DFT results

- monoclinic La2YIn3Se6 [C2/m]: r2SCAN atomic volume 30.8 Å3/atom